Simulation summary

tetragonal Ag₂GaBO₄(100) slab (I4̄, No. 82), 9.7 Å film / r2SCAN+rVV10 / EA: 4.68 eV
NbCoNiAl (F-43m), neutral Nb vacancy, 32-atom cell, from the pure elements / TM (remark: doubtful: it includes the strain energy of another functional's geometry) / energy of formation: 1.66 eV
In2TeSe (R-3m), neutral Te vacancy, 28-atom cell / r2SCAN+D3(BJ) / density of states N(E) averaged over approximately E_F ± 0.4 eV: 0.327 states/eV per atom
hexagonal CaPdNi₃B (P6/mmm, No. 191), neutral Pd vacancy (V_{Pd}), 36-atom cell / DFT (r2SCAN) / density of states N(E) averaged over approximately E_F ± 0.4 eV: 0.541 states/eV per atom
InGa4PAs4 (R3m), (11-20) surface, 4.0 Å film / r2SCAN+D3(BJ)-ATM (remark: doubtful: it includes the strain energy of another functional's geometry) / specific surface energy: 0.63 J/m²
monoclinic Pb₂SeTe (P2/m, No. 10), Se-site S (S_{Se}) (site 2 of 2), 1 in 6 / DFT (r2SCAN) / energy of substitution: 0.08 eV
trigonal Hf₂ZrNbS₈ (P3̄m1, No. 164), S-site Se (Se_{S}) (site 1 of 4), 1 in 24 / HSE06+D3(BJ) / density of states N(E) averaged over approximately E_F ± 0.4 eV: 0.174 states/eV per atom
Fe2PtNi (R-3m), (10-10) surface, 4.5 Å film / DFT (r2SCAN) / density of states N(E) averaged over approximately E_F ± 0.2 eV: 0.730 states/eV per atom / spin polarisation in the vicinity of the Fermi level: -58.41 % / highest spin moment of any atom: 3.184 μB
orthorhombic K₃AgH₄ (Imm2, No. 44) / HSE06+BSE / median photon energy hν for optical transitions: 3.939 eV
Mg₂Pd₂Ga₃, (001)-oriented slab, about 12 Å thick (on the ordered crystal's own axes) / SCAN+rVV10 / density of states N(E) averaged over approximately E_F ± 0.2 eV: 0.328 states/eV per atom
rhombohedral Y₂SnN(112̄0) slab (R3̄m, No. 166), 5.2 Å film / mBEEF / calculated band gap E_g: 0.00 eV
rhombohedral Ge₄S₂SeTe (R3m, No. 160) / PET-OMat-S (machine-learned potential) / Hill shear modulus: 18.95 GPa / Hill Young's modulus E_H: 47.99 GPa / elastic stiffness c11: 78.52 GPa / elastic stiffness c12: 24.88 GPa / elastic stiffness c13: 25.48 GPa / elastic stiffness c33: 31.83 GPa
monoclinic TiVWSi₆ (P2, No. 3), neutral Ti vacancy (Vac_{Ti}), 36-atom cell, from the pure elements / DFT (r2SCAN) / energy of formation: 3.47 eV
orthorhombic LaCoC₂ (Amm2, No. 38) / hybrid DFT (HSE06) / density of states N(E) averaged over approximately E_F ± 0.4 eV: 0.115 states/eV per atom
monoclinic Mg₂Au₉(001) slab (C2/m, No. 12), 18.7 Å film / DFT-PBEsol / density of states N(E) averaged over approximately E_F ± 0.2 eV: 0.289 states/eV per atom
AuAl2, (311) film, about 13 Å thick / mBEEF / electron work function: 4.83 eV
hexagonal Ta₃NbC₂N₂ (P6̄m2, No. 187), neutral C vacancy (V_{C}), 32-atom cell / DFT-PBEsol / density of states N(E) averaged over approximately E_F ± 0.4 eV: 0.437 states/eV per atom
hexagonal LaPt₃Cu₂ (P6/mmm, No. 191), neutral antisite La on the Cu sublattice (La_{Cu}), 36-atom cell / hybrid DFT (HSE06) / density of states N(E) averaged over approximately E_F ± 0.4 eV: 0.365 states/eV per atom
CsReF6 (R-3), Br substituting for F, 1 in 18 / hybrid DFT (HSE06) (remark: doubtful) / calculated largest E_g near the Fermi energy: 1.711 eV
hexagonal Hf₄AlC₂Te (P6̄m2, No. 187), neutral Hf vacancy (V_{Hf}) (site 1 of 2), 32-atom cell, from the pure elements / DFT-PBEsol / energy of formation: 3.93 eV
orthorhombic TaWS₄ (Pmma, No. 51) / HSE06+D3(BJ) / calculated band gap E_g: 0.00 eV
monoclinic BiSbTe₃ (C2/m, No. 12) / hybrid DFT (HSE06) / density of states N(E) averaged over approximately E_F ± 0.4 eV: 0.154 states/eV per atom
monoclinic Ba₂MnO₃ (C2/c, No. 15), Ba-site La (La_{Ba}) (site 2 of 2), 1 in 8 / DFT (r2SCAN) (remark: not the ground state) / unit-cell edge length a: 5.789 Å / cell length b: 11.51 Å / unit cell dimension c: 12.60 Å / mean dopant–neighbour distance over the 6 closest atoms: 2.534 Å / ΔV_atom/V_atom: -2.452 %
tetragonal MgV₂Rh₃(110) slab (P4/mmm, No. 123), 8.0 Å film / HSE12 (remark: doubtful: it includes the strain energy of another functional's geometry) / specific surface energy: 2.01 J/m²
pyrite-type iridium dioxide, Ir-site Ti (Ti_{Ir}), 1 in 16 / hybrid DFT (HSE06) (remark: doubtful: it includes the strain energy of another functional's geometry) / energy of substitution: -6.98 eV
Au14ZnIn (P4/mmm), Pd substituting for Au (site 2 of 5), 1 in 28 / hybrid DFT (HSE06) (remark: doubtful: it includes the strain energy of another functional's geometry) / energy of substitution: -0.41 eV
tetragonal CaCu₄Zn₄(100) slab (I4/m, No. 87), 8.2 Å film / vdW-DF-cx (remark: doubtful: it includes the strain energy of another functional's geometry) / specific surface energy: 1.05 J/m²
rhombohedral SrCaNCl (R3m, No. 160) / PET-OMAD-S (machine-learned potential) / formation energy from the elements: -1.60 eV per atom
wolframite-type ScNbO4 (P2/c), Bi substituting for Nb, 1 in 4 / hybrid DFT (HSE06) / energy of substitution: 7.60 eV
Ge₂SnF₈, two-dimensional crystal / DFT (r2SCAN) / IP: 7.42 eV
monoclinic Hf₄NO(001) slab (P2₁/c, No. 14), 14.0 Å film / DFT-PBEsol / electron work function: 3.86 eV
zircon-type hafnium orthosilicate, neutral antisite Si on the Hf sublattice (Si_{Hf}), 36-atom cell / hybrid DFT (HSE06) / calculated largest E_g near the Fermi energy: 5.231 eV / calculated energy separation between the highest filled and lowest empty states: 5.231 eV [lab value: undoped HfSiO4 (amorphous): band gap 6.0 eV]